## wurtzite Si0.5Ge0.5 (P63mc), 1.5 GPa
DFT-LDA results
volume: 20.6 Å³/atom

## La4O2TeS3 (Cm)
GW (G0W0 from r2SCAN) results
calculated band gap: 1.85 eV